Computed values

EAM (force field) run on FeAgCu2 [I-4m2] finished: lowest q = 0 optical phonon frequency ν_opt (minus sign if imaginary) = 119.7 1/cm
PBEsol run on HfPdAu6 [C2/m], C2/m order with 50% unlike pairs finished: calculated bandgap = 0.00 eV
PBEsol run on CsCdIrCl6 [P312] finished: ΔE_f = -1.10 eV per atom
PET-OMat-S (machine-learned potential) run on Mn4Ni5 [I4/mmm] (remark: not the ground state) finished: modulus of rigidity (Hill average) = 80.38 GPa, Young's modulus (Voigt–Reuss–Hill average) = 197.8 GPa, elastic modulus C11 = 248.0 GPa, elastic modulus C12 = 24.86 GPa, elastic modulus C13 = 95.16 GPa, elastic modulus C33 = 175.0 GPa
PBEsol run on RbVN2 [Fd-3m] finished: modulus of rigidity (Hill average) = 37.24 GPa, Young's modulus (Voigt–Reuss–Hill average) = 100.4 GPa, elastic modulus C11 = 140.4 GPa, elastic modulus C12 = 95.52 GPa, elastic modulus C44 = 52.28 GPa
BLYP run on rhombohedral indium(III) oxide, +4.5% shear strain between [1-100] and [11-20] finished: E_strain = 4.800 meV/atom, tangential stress = 2.560 GPa
MACE-MPA-0+D3(BJ) (machine-learned potential) run on CsLiTeBr4Cl2 [C2] finished: ΔE_f = -1.32 eV per atom
MS0 run on TiMnFe4 [F-43m], +1.12% shear strain between [001] and [110] (remark: doubtful) finished: magnetic moment per atom = 1.70 μ_B/atom
AM05 run on Na2BiFeO4 [P2/m] finished: largest atomic spin magnetic moment = 3.795 μ_B
HSE06 run on CsCl-type IrAl, +1.5% uniaxial strain along [001] (remark: doubtful: the average over energy may be far from the value at the Fermi level itself, and can even change the other way) finished: density of states within about 0.2 eV of the Fermi energy = 0.164 states/eV per atom
PET-OMat-S (machine-learned potential) run on Mg2Cd2S3Se [R3m] finished: modulus of rigidity (Hill average) = 17.49 GPa, Young's modulus (Voigt–Reuss–Hill average) = 47.09 GPa, elastic modulus C11 = 79.53 GPa, elastic modulus C12 = 39.34 GPa, elastic modulus C13 = 34.13 GPa, elastic modulus C33 = 84.80 GPa
LAK run on SnGe2SiO8 [Cmmm] finished: calculated bandgap = 3.00 eV
r2SCAN+SOC run on TiV2Cr [Fm-3m] finished: density of states within about 0.2 eV of the Fermi energy = 1.606 states/eV per atom
r2SCAN run on MoWGe4 [Cmmm], at 8 GPa finished: cell volume per atom = 14.5 Å3/atom
r2SCAN run on Mg2RhCuO6 [R3], +3% uniaxial strain along [11-20], other dimensions held finished: E_strain = 7.416 meV/atom, longitudinal stress in uniaxial tension (+) or compression (−) = 8.095 GPa
r2SCAN+D3(BJ) run on PdNb2Se6 [C2/m], +0.75% biaxial strain in the (100) plane finished: lattice parameter a = 13.30 Å, lattice parameter b = 3.564 Å, lattice constant c = 8.679 Å, volumetric mass density = 6.425 g/cm^3, mean distance to the closest neighbouring atom = 2.547 Å, smallest first-neighbour distance of niobium = 2.579 Å
HSE06 run on ScMnPb [P4/nmm] finished: magnetic moment per atom = 1.28 μ_B/atom
PET-OMat-S (machine-learned potential) run on HfTiIr4Zn2 [I-4m2] finished: cell volume per atom = 15.1 Å3/atom
PET-MAD-S 1.6+D3(BJ) (machine-learned potential) run on BaYSe2H [P4/mmm] (remark: without LO-TO splitting) finished: maximum zone-center phonon frequency (no LO-TO splitting) = 1423 1/cm
r2SCAN run on In2STe2 [Imm2] finished: Debye temperature (elastic) = 159.0 K
DD-RSH-CAM run on C2H10N2O5 [P21212], at 2 GPa finished: calculated minimum direct energy gap = 8.035 eV
HSE06 run on tungsten(VI) oxide [P-421m], -0.8% uniaxial strain along [001] (remark: doubtful) finished: directional harmonic mean hole mass ⟨1/m_h*⟩⁻¹ = 1.603 m_e
PBEsol run on Ni2CuAl4 [R3m] finished: cell volume per atom = 13.3 Å3/atom
HSE06 run on lithium tetraselenophosphate [Pmn21], -2.4% biaxial strain in the (010) plane finished: distance from phosphorus to the furthest atom in its first coordination sphere = 2.206 Å, out-of-plane strain normal to (010) = 2.442 %